DFT results

Compound  Symmetry  Method  Remark  Net magnetic moment [μB per atom]
Mn4Ge  No. 12  r²SCAN  -  0.00
ScMnCoSi2  P4/nmm  r²SCAN  the magnetic order is undecided  0.43
Ni5Ga2P  Pbam  r²SCAN  -  0.00
IrCo  No. 141  r²SCAN  -  0.94
V3Sc2Sb4  No. 11  r2SCAN+rVV10  the magnetic order is undecided  0.15
IrCu2O5  No. 2  r²SCAN  -  0.00
Ni2Se3  No. 148  r2SCAN+rVV10  -  0.06
Ga3AgY4  No. 38  r²SCAN  -  0.10
AgFe3  No. 221  r²SCAN  -  2.16
ZnScO2  P2/m  r²SCAN  -  0.00
VCsSe2  No. 98  r2SCAN+rVV10  the magnetic order is undecided  0.50
Be2CON2  R-3m  r2SCAN+rVV10  -  0.00
Bi3AgLi8  No. 193  r2SCAN+rVV10  -  0.00
Ta3LiK2O9  No. 55  r²SCAN  -  0.00
In2GeSe5  No. 14  r2SCAN+rVV10  -  0.00
BeWN2  P3m1  r²SCAN  -  0.00
SnYbPb3SrTe6  No. 156  r2SCAN+rVV10  -  0.00
Ag2HfO3  C2/m  r²SCAN  -  0.00
KCuO2 (potassium cuprate(III))  No. 227  r2SCAN+U  -  0.50
NiTiMoO6  Pna21  r2SCAN+U  the magnetic order is undecided  0.22
TaO5N  No. 14  r2SCAN+rVV10  -  0.00
AlSc2LaBa2O8  No. 26  r²SCAN  -  0.00
InWTi2  No. 123  r²SCAN  -  0.00
Zr2SrO5  No. 12  r²SCAN  -  0.00